DFT results

NiTa [P4/mmm] | DFT (PBEsol) | density of states within about 0.2 eV of the Fermi energy 0.930 states/eV per atom | mean Fermi velocity ⟨vF⟩ 4.694 10⁵ m/s | Hill shear modulus 59.91 GPa | modulus of elasticity (Hill average) 165.1 GPa | elastic stiffness coefficient c11 325.1 GPa | elastic stiffness coefficient c12 161.4 GPa
In₃Pd₂ [P3̄m1], +2.4% strain applied along the [0001] axis | r2SCAN meta-GGA | density of states within about 0.2 eV of the Fermi energy 0.271 states/eV per atom | axial stress under uniaxial loading (tensile positive) 3.062 GPa
In₃Ni₂ [P3̄m1] | r2SCAN+rVV10 | density of states within about 0.2 eV of the Fermi energy 0.310 states/eV per atom
ZnAuPdLa [R3m], in the LaPdCuZn lattice | MS1 | density of states within about 0.2 eV of the Fermi energy 0.463 states/eV per atom | mean Fermi velocity ⟨vF⟩ 5.895 10⁵ m/s
WVTiSi₆ [Fmm2] | DFT-LDA | density of states within about 0.2 eV of the Fermi energy 0.304 states/eV per atom
InRuMg [Pmmm] | DFT-LDA | density of states within about 0.2 eV of the Fermi energy 0.664 states/eV per atom | mean Fermi velocity ⟨vF⟩ 4.305 10⁵ m/s
GaZnZr [F4̄3m], in the ZrCuGa lattice | DFT (PBEsol) | density of states within about 0.2 eV of the Fermi energy 0.494 states/eV per atom | mean Fermi velocity ⟨vF⟩ 5.132 10⁵ m/s | direction-averaged Drude plasma frequency 4.533 eV | bulk resistivity × MFP, directional mean 12.69 10⁻¹⁶ Ω m²
AuHf₂C [R3m], in the Nb₂AuC lattice | optPBE-vdW | density of states within about 0.2 eV of the Fermi energy 0.826 states/eV per atom | mean Fermi velocity ⟨vF⟩ 3.116 10⁵ m/s
WSc₃O [Pm3̄m], in the Sc₃NbO lattice | HSE06 hybrid DFT | density of states within about 0.2 eV of the Fermi energy 0.589 states/eV per atom
Ga₃Ir₂Ti₃ [P6̄2m], in the Ti₃Co₂Ga₃ lattice | HSE06 hybrid DFT | density of states within about 0.2 eV of the Fermi energy 0.165 states/eV per atom
Ti₂CSi MAX phase, +0.5% (0001) biaxial strain | optB86b-vdW (remark: doubtful) | density of states within about 0.2 eV of the Fermi energy 0.392 states/eV per atom
NbHfBN [R3m], in the HfNbCN lattice | HSE12 | density of states within about 0.2 eV of the Fermi energy 0.264 states/eV per atom | mean Fermi velocity ⟨vF⟩ 7.612 10⁵ m/s
CuCd₂Pt₃ [P3̄m1] | DFT-LDA | density of states within about 0.2 eV of the Fermi energy 0.529 states/eV per atom
Sn5C2Ge3 [R3m], at 4 GPa | r2SCAN meta-GGA | density of states within about 0.2 eV of the Fermi energy 0.132 states/eV per atom
Sc₆Mg₂O [Fm3̄m] | MS0 | density of states within about 0.2 eV of the Fermi energy 0.920 states/eV per atom
AgPd₄Y [F4̄3m] | MS2 | density of states within about 0.2 eV of the Fermi energy 0.724 states/eV per atom
Au₂IrMg₃ [P4/mmm] | HSE06 hybrid DFT | density of states within about 0.2 eV of the Fermi energy 0.223 states/eV per atom | Hill shear modulus 47.59 GPa | modulus of elasticity (Hill average) 123.8 GPa | elastic stiffness coefficient c11 161.3 GPa | elastic stiffness coefficient c12 69.24 GPa | elastic stiffness coefficient c13 89.26 GPa
Pt2NiSi6 [P-3m1] | rSCAN | density of states within about 0.2 eV of the Fermi energy 0.276 states/eV per atom
Mo₂NbSe₂Te₄ [P3m1], at a pressure of 1.5 GPa | HSE06 hybrid DFT | density of states within about 0.2 eV of the Fermi energy 0.351 states/eV per atom
NbSiC2 [R3m] | DFT-LDA | density of states within about 0.2 eV of the Fermi energy 0.467 states/eV per atom | mean Fermi velocity ⟨vF⟩ 3.379 10⁵ m/s
InBi (indium bismuthide) [P4/nmm] | rVV10 | density of states within about 0.2 eV of the Fermi energy 0.276 states/eV per atom
RuWHfC [P6̄m2] | DFT-LDA | density of states within about 0.2 eV of the Fermi energy 0.480 states/eV per atom
Ta2NiIrPt2Zn2 [C222] | DFT (PBEsol) | density of states within about 0.2 eV of the Fermi energy 0.609 states/eV per atom
HgNi₂Sc₃ [P4/mmm], in the Sc₃Ni₂Zn lattice | BLYP | density of states within about 0.2 eV of the Fermi energy 0.753 states/eV per atom